Calculated properties

We ran r²SCAN+rVV10 on Ta2Te3 [C2/m] and found that its mean Bader charge (Ta) is 0.98 e and its mean Bader charge (Te) is -0.65 e.
When MgRh2Si [P4/mmm] is calculated with DFT-r2SCAN, the field gradient Vzz (Si) is -1.88 ×10²¹ V/m² and the field gradient's asymmetry (Si) is 0.00.